Simulation summary

Compound & Space group & Functional & Result \\
\hline
Y₁₁Mg₉Zn₄ & Cmmm, orthorhombic & DFT (r2SCAN) & magnetisation 0.018 T; spin polarisation at Fermi level -2 % \\
Rb₂NaInSb₂ & Ibam, orthorhombic & hybrid DFT (HSE06) & calculated band gap 1.33 eV \\
CaCu2Ga & R-3m & DFT (r2SCAN) & mean Bader charge (Ca) 1.41 e; mean Bader charge (Cu) -0.56 e; mean Bader charge (Ga) -0.29 e \\
SnTe & P6₃/mmc, hexagonal & r²SCAN+rVV10 & nearest neighbours (Sn–Te) 3.19 Å \\